Computed values

compound  system  method  remark  O 1s XPS binding energy shift (initial-state approximation) referenced to the mean of all O sites in the defect-free film [eV]  initial-state chemical shift of the O 1s XPS binding energy from the same atom's defect-free value [eV]
amorphous InGaZnO4  O atom (bonded to 1 In, 1 Ga and 2 Zn; 3.40 Å from the defect) at interstitial H (charge +1; as a hydroxyl; nearest metals Zn at 2.3 Å, Zn at 2.3 Å, Zn at 2.6 Å, Zn at 2.6 Å and In at 2.8 Å)  r2SCAN  not checked against measurements; a learned potential made the glass; without the cell's charged background, about 0.2 eV higher per unit of positive charge; with the core hole its sign may differ  0.70  0.10